Calculated properties

hexagonal WC (tungsten carbide) (P6̄m2, No. 187), freestanding NW (wire axis ∥ [21̄1̄0], D = 1.54 nm), 52-atom W₂₆C₂₆ repeat unit, axial transport at 300 K; r2SCAN (remark: not checked against measurements; magnetic here, unlike the bulk, perhaps spuriously; functionals differ widely on its moments; its moments gain little, and may vanish with more k-points; the k-mesh may miscount a channel); ballistic conductance G_b: 10.8 G₀; conductance per unit cross-section in the ballistic limit: 0.450 ×10¹⁵ S/m²; ballistic conductance per area normalized to the bulk value: 1.70; ratio of electrical conductivity to that of the bulk for a common constant relaxation time: 1.50; ratio of majority-spin to total ballistic conductance: 49 %
Al3Sc (Pm-3m), free-standing 0.78 nm diameter [110] nanowire, 16 atoms per repeat, as Al12Sc4, 300 K, current along the wire; PBEsol on rescaled r2SCAN geometries (remark: not checked against measurements; functionals differ widely on its moments; its moments gain little, and may vanish with more k-points); ballistic conductance G_b: 4.38 G₀; conductance per unit cross-section in the ballistic limit: 0.723 ×10¹⁵ S/m²; ballistic conductance per area normalized to the bulk value: 1.25; ratio of electrical conductivity to that of the bulk for a common constant relaxation time: 0.550
orthorhombic TiSi₂ (titanium disilicide) (Cmcm, No. 63), freestanding NW (wire axis ∥ [001], D = 0.55 nm), 6-atom Ti₂Si₄ repeat unit, axial transport at 300 K; PBEsol on rescaled r2SCAN geometries (remark: not checked against measurements); ballistic Landauer conductance at μ − E_F = -0.2 eV: 2.55 G₀; ballistic Landauer conductance at μ − E_F = -0.1 eV: 2.90 G₀; ballistic Landauer conductance at μ − E_F = +0.1 eV: 2.01 G₀; ballistic Landauer conductance at μ − E_F = +0.2 eV: 1.97 G₀
cubic Pt (platinum) (Fm3̄m, No. 225), freestanding NW (wire axis ∥ [100], D = 0.44 nm), 4 atoms per unit cell, T = 300 K, transport along the wire axis; r2SCAN on rescaled PBEsol geometries (remark: not checked against measurements); ballistic conductance G_b: 3.99 G₀; conductance per unit cross-section in the ballistic limit: 1.99 ×10¹⁵ S/m²; ballistic conductance per area normalized to the bulk value: 0.963; ratio of electrical conductivity to that of the bulk for a common constant relaxation time: 0.832; ratio of majority-spin to total ballistic conductance: 50 %
cubic Au (gold) (Fm3̄m, No. 225), freestanding NW (wire axis ∥ [110], D = 0.48 nm), 3 atoms per unit cell, T = 300 K, transport along the wire axis; r2SCAN (remark: not checked against measurements); ballistic conductance G_b: 3.00 G₀; conductance per unit cross-section in the ballistic limit: 1.29 ×10¹⁵ S/m²; ballistic conductance per area normalized to the bulk value: 1.43; ratio of electrical conductivity to that of the bulk for a common constant relaxation time: 1.16
Cu (Fm-3m), free-standing 1.35 nm diameter [100] nanowire, 45 atoms per repeat, 300 K, current along the wire; PBEsol on rescaled r2SCAN geometries (remark: not checked against measurements); ballistic Landauer conductance at μ − E_F = -0.2 eV: 17.3 G₀; ballistic Landauer conductance at μ − E_F = -0.1 eV: 17.9 G₀; ballistic Landauer conductance at μ − E_F = +0.1 eV: 18.2 G₀; ballistic Landauer conductance at μ − E_F = +0.2 eV: 14.3 G₀
cubic NiAl (nickel monoaluminide) (Pm3̄m, No. 221), freestanding NW (wire axis ∥ [111], D = 1.27 nm), 54-atom Al₂₇Ni₂₇ repeat unit, axial transport at 300 K; RPBE on rescaled r2SCAN geometries (remark: not checked against measurements); ballistic Landauer conductance at μ − E_F = -0.2 eV: 12.6 G₀; ballistic Landauer conductance at μ − E_F = -0.1 eV: 11.8 G₀; ballistic Landauer conductance at μ − E_F = +0.1 eV: 15.7 G₀; ballistic Landauer conductance at μ − E_F = +0.2 eV: 15.5 G₀
cubic Ir (iridium) (Fm3̄m, No. 225), freestanding NW (wire axis ∥ [111], D = 0.44 nm), 7 atoms per unit cell, T = 300 K, transport along the wire axis; r2SCAN (remark: not checked against measurements; magnetic here, unlike the bulk, perhaps spuriously; another spin state competes); ballistic Landauer conductance at μ − E_F = -0.2 eV: 1.00 G₀; ballistic Landauer conductance at μ − E_F = -0.1 eV: 0.658 G₀; ballistic Landauer conductance at μ − E_F = +0.1 eV: 0.886 G₀; ballistic Landauer conductance at μ − E_F = +0.2 eV: 1.38 G₀